Compound; Space group; Case; Theory; Remark; Result
PbCd3Se4; No. 6; point defect As_Se (site 1 of 4), doped with 6.25% arsenic; r2SCAN+rVV10; -; "net spin moment of the cell 0.926 μB; largest spin moment on one atom 0.146 μB"
tetragonal In2S3; -; point defect Hg_In (site 2 of 3), sublattice concentration 1/16; PBEsol; doubtful; "net spin moment of the cell 0.086 μB; largest spin moment on one atom 0.092 μB"
RuRhCo; No. 156; neutral point defect Ru_Co, cell size N_atoms = 27; PBEsol; doubtful; net spin moment of the cell 10.5 μB
scheelite ZrGeO4; -; point defect Gd_Zr, sublattice concentration 1/4; PBEsol; -; "net spin moment of the cell 6 μB; largest spin moment on one atom 6.743 μB"
TeO3; R-3c; Y substituting for Te, 1 in 8; r2SCAN; -; "net spin moment of the cell 3 μB; largest spin moment on one atom 0.297 μB"
orthorhombic CuGeO3; No. 51; point defect Nb_Ge, sublattice concentration 1/6; r2SCAN; not the ground state; "net spin moment of the cell 5 μB; largest spin moment on one atom 0.646 μB"
In5GaSe6; No. 156; point defect Pb_In (site 2 of 5), sublattice concentration 1/20; rVV10; doubtful: the moment doesn't fit the electron count, so bands are partly filled on this k-mesh; "net spin moment of the cell 0.561 μB; largest spin moment on one atom 0.074 μB"
CrHfCN; No. 8; neutral point defect V_C, cell size N_atoms = 32; r2SCAN+rVV10; doubtful; "net spin moment of the cell 0.250 μB; largest spin moment on one atom 2.671 μB"
La3SbO3; No. 12; point defect Ge_Sb, doped with 16.7% germanium; r2SCAN+D3(BJ)-ATM; doubtful; "net spin moment of the cell 0.333 μB; largest spin moment on one atom 0.078 μB"
InGa3Al2N6; No. 5; point defect Si_N (site 1 of 3), sublattice concentration 1/18; PBEsol; -; "net spin moment of the cell 1 μB; largest spin moment on one atom 0.194 μB"
ordered WS0.5Se1.5; No. 25; point defect Sb_Se (site 1 of 3), sublattice concentration 1/12; revM11; doubtful; "net spin moment of the cell 0.500 μB; largest spin moment on one atom 0.118 μB"
CsRb2OsO4; No. 119; point defect Ir_Os, sublattice concentration 1/4; r2SCAN+D3(BJ); -; "net spin moment of the cell 5 μB; largest spin moment on one atom 1.019 μB"
zinc-blende BeSe; F-43m; C substituting for Se, 1 in 27; HSE06; doubtful; net spin moment of the cell 2 μB
In2Al6AsSb7; No. 156; point defect Ge_In (next to 3 As and 1 Sb), sublattice concentration 1/6; r2SCAN; doubtful; "net spin moment of the cell 0.248 μB; largest spin moment on one atom 0.027 μB"
fergusonite LuNbO4; No. 15; point defect Er_Lu, sublattice concentration 1/4; PBEsol; -; "net spin moment of the cell 3 μB; largest spin moment on one atom 2.880 μB"
Rb2MgFeH6; No. 164; neutral point defect Fe_i, cell size N_atoms = 60; PBEsol; doubtful: the moment doesn't fit the electron count, so bands are partly filled on this k-mesh; "net spin moment of the cell 3.142 μB; largest spin moment on one atom 2.133 μB"
YUO4; I41/amd; Pa substituting for U, 1 in 4; LDA+U; -; "net spin moment of the cell 3 μB; largest spin moment on one atom 0.887 μB"
SrTl2SnCl6; No. 146; point defect Pb_Tl (site 2 of 2), sublattice concentration 1/8; LDA; -; "net spin moment of the cell 0.997 μB; largest spin moment on one atom 0.245 μB"
CdI2-type SiS2; P-3m1; Nb substituting for Si, 6.25% Nb; rVV10; doubtful; "net spin moment of the cell 0.363 μB; largest spin moment on one atom 0.145 μB"
Hg3Zn5FeSe9; Cm; close pair; PBEsol; doubtful: the moment doesn't fit the electron count, so bands are partly filled on this k-mesh; "net spin moment of the cell 8.222 μB; largest spin moment on one atom 3.260 μB"
ScGa2AlN4; No. 6; point defect Pb_Sc, sublattice concentration 1/4; LDA; -; "net spin moment of the cell 0.926 μB; largest spin moment on one atom 0.122 μB"
CdPbO3; No. 148; point defect N_O, sublattice concentration 1/18; r2SCAN+rVV10; -; "net spin moment of the cell 1.04 μB; largest spin moment on one atom 0.805 μB"
pyrite-type GeN2; -; point defect Br_Ge, sublattice concentration 1/8; Hartree-Fock; -; "net spin moment of the cell 1 μB; largest spin moment on one atom 0.164 μB"
GaBP2; No. 26; neutral point defect Ga_i, cell size N_atoms = 32; PBEsol; doubtful; "net spin moment of the cell 0.171 μB; largest spin moment on one atom 0.016 μB"